Simulation summary

quartz (silicon(IV) oxide) in P3_221, aluminum–arsenic complex (AlSi–AsSi), total magnetization (μB): 0 for q = 0, 1 for q = -1 | r2SCAN + one-dimensional multiphonon theory with HSE06 coupling (remark: one charge is never the lowest (negative U); the carrier changes its orbital on the way; other routes probably dominate; such values missed their lab check badly, and real capture can be far faster) | hole capture cross section by direct multiphonon emission at 300 K for the defect in charge state -1: 5.9e-20 cm²
cubic yttrium sesquioxide, nickel-on-yttrium substitution (NiY), Y site with 6 O ligands, mean bond length 2.28 Å, net spin moment 2 μB when the charge is -1 and 1 μB when it is -2, metastable geometry at charge -2 | HISS + one-dimensional multiphonon theory with HSE06 coupling (remark: a lower electronic state was found; a real capture probably passes through an excited state; one vibration describes it poorly; other routes probably dominate; such values missed their lab check badly, and real capture can be far faster) | direct multiphonon electron capture cross-section at 300 K, charge state -1: 4.7e-22 cm²
HfZrO4 in Pc, La on Hf's site, net spin 3 μB at charge +2 and 2 μB at charge +1 | HSE06 + one-dimensional multiphonon theory (remark: the same atoms are lower as another defect; the spin is unsure; the host also self-traps holes; such values missed their lab check badly, and real capture can be far faster) | hole capture cross section by direct multiphonon emission at 300 K for the defect in charge state +1: 9.6e-18 cm² | hole capture cross section by direct multiphonon emission at 150 K for the defect in charge state +1: 7.1e-19 cm² | hole capture cross section by direct multiphonon emission at 450 K for the defect in charge state +1: 3.4e-17 cm² | direct multiphonon hole capture coefficient at 300 K for the defect in charge state +1: 7.1e-11 cm³/s | apparent activation energy E_σ for hole capture at charge +1, from the cross-section near 300 K: 0.09 eV
B4 zinc monoxide, arsenic-on-oxygen substitution (AsO), total magnetization (μB): 1 for q = +4, 0 for q = +3 | HISS + one-dimensional multiphonon theory with HSE06 coupling (remark: it has rearranged away from the named sites; one charge is never the lowest (negative U); the same atoms are lower as another defect; an unsure charge correction; the repulsion is overstated; such values missed their lab check badly, and real capture can be far faster) | hole capture cross section by direct multiphonon emission at 300 K for the defect in charge state +3: 8.6e-23 cm²
anatase TiO2 in I41/amd, N on O's site, net spin 2 μB at charge +3 and 1 μB at charge +2, in a metastable form at charge +2 | HISS + one-dimensional multiphonon theory with HSE06 coupling (remark: one charge is never the lowest (negative U); the host also self-traps holes; from an extrapolated curve; such values missed their lab check badly, and real capture can be far faster) | hole capture cross section by direct multiphonon emission at 300 K for the defect in charge state +2: 8.9e-19 cm²
monoclinic HfO2 in P21/c, vacancy of Hf next to interstitial H, net spin 0 μB at charge -1 and 1 μB at charge -2, in a metastable form at charge -2 | HSE06 + one-dimensional multiphonon theory (remark: one charge is never the lowest (negative U); the carrier changes its orbital on the way; one vibration describes it poorly; from an extrapolated curve; such values missed their lab check badly, and real capture can be far faster) | direct multiphonon electron capture cross-section at 300 K, charge state -1: 1.1e-19 cm² | direct multiphonon electron capture cross-section at 150 K, charge state -1: 2.6e-20 cm² | direct multiphonon electron capture cross-section at 450 K, charge state -1: 2.4e-19 cm² | direct multiphonon electron capture coefficient at 300 K for the defect in charge state -1: 1.1e-12 cm³/s | thermal activation energy of σ_n near 300 K, electron capture at q = -1: 0.05 eV
bixbyite diindium trioxide in Ia-3, rhodium-on-indium substitution (RhIn), In site type: 6 × O at mean 2.18 Å, spin polarization 1 μB at q = +1 and 0 μB at q = 0 | HSE06 + one-dimensional multiphonon theory (remark: other routes probably dominate; such values missed their lab check badly, and real capture can be far faster) | direct multiphonon electron capture cross-section at 300 K, charge state +1: 1e-16 cm² | direct multiphonon electron capture cross-section at 150 K, charge state +1: 1.4e-16 cm² | direct multiphonon electron capture cross-section at 450 K, charge state +1: 1e-16 cm² | direct multiphonon electron capture coefficient at 300 K for the defect in charge state +1: 2.5e-09 cm³/s | thermal activation energy of σ_n near 300 K, electron capture at q = +1: 0.00 eV
wurtzite aluminium nitride, arsenic-on-nitrogen substitution (AsN), total magnetization (μB): 1 for q = +1, 0 for q = 0 | DD-r2SCAN + one-dimensional multiphonon theory with HSE06 coupling (remark: from an extrapolated curve; such values missed their lab check badly, and real capture can be far faster) | hole capture cross section by direct multiphonon emission at 300 K for the defect in charge state 0: 8.4e-17 cm²
hexagonal lanthanum sesquioxide in P-3m1, fluorine-on-oxygen substitution (FO), O site with 6 La ligands, mean bond length 2.73 Å, net spin moment 1 μB when the charge is 0 and 0 μB when it is -1, metastable geometry at charge -1 | r2SCAN + one-dimensional multiphonon theory with HSE06 coupling (remark: one charge would lose its carrier to a band; such values missed their lab check badly, and real capture can be far faster) | direct multiphonon electron capture cross-section at 300 K, charge state 0: 1.6e-16 cm²
diamond cubic elemental silicon, boron–carbon complex (B_Si–C_i), total magnetization (μB): 0 for q = +1, 1 for q = 0 | DD-r2SCAN + one-dimensional multiphonon theory with HSE06 coupling (remark: one vibration describes it poorly; the carrier changes its orbital on the way; from an extrapolated curve; other routes probably dominate; such values missed their lab check badly, and real capture can be far faster) | direct multiphonon electron capture cross-section at 300 K, charge state +1: 2.9e-19 cm²
beta-trisilicon tetranitride, silicon–hydrogen complex (Si_N–H_i), N site type: 3 × Si at mean 1.74 Å, spin polarization 1 μB at q = +1 and 0 μB at q = 0 | r2SCAN + one-dimensional multiphonon theory with HSE06 coupling (remark: one charge is never the lowest (negative U); such values missed their lab check badly, and real capture can be far faster) | hole capture cross section by direct multiphonon emission at 300 K for the defect in charge state 0: 1.1e-15 cm²
4H-carborundum, ruthenium at an interstitial site (Ru_i), total spin moment of 1 μB in the +1 charge state and 0 μB in the 0 charge state, with a metastable structure in the +1 charge state | r2SCAN + one-dimensional multiphonon theory with HSE06 coupling (remark: one charge is never the lowest (negative U); from an extrapolated curve; other routes probably dominate; depends on where the coupling is taken; such values missed their lab check badly, and real capture can be far faster) | hole capture cross section by direct multiphonon emission at 300 K for the defect in charge state 0: 2.7e-18 cm²